Calculated properties

compound & symmetry & case & method & calculated largest eigenvalue gap in the neighborhood of the Fermi level [eV] & calculated gap between the highest occupied and lowest unoccupied levels [eV] & cell spin magnetic moment [μ_B] & maximum site-projected spin moment [μ_B] \\
\hline
Mg3CdO4 & Cmmm & N substituting for O (next to 1 Cd and 5 Mg), 1 in 16 & hybrid DFT (HSE06) & 1.784 & 1.784 & 1 & 0.620 \\